Simulation summary

According to r2SCAN+U, CrTa2O6 [C2/m] has a magnetic moment per atom of 0.00 μB per atom. At the DFT-r2SCAN level, Sc2TiMnSi2 [P-4m2, #115] shows an avg. Im ε_inter for λ from 800 to 2500 nm of 27. At the DFT-r2SCAN level, SrNiP [P6_3/mmc, #194] shows a D(E_F) of 0.68 per eV per atom. According to DFT-r2SCAN, HgCd5O6 [C2/m, #12] has an interband transition threshold of 1.52 eV, a fraction of incident sunlight absorbed by an opaque specimen of 79 %, a visible light transmission (VLT) through a 10 nm film of 69 %, a width of the hyperbolic region of 0.00 eV and an avg. Im ε_inter for λ from 800 to 2500 nm of 0.19.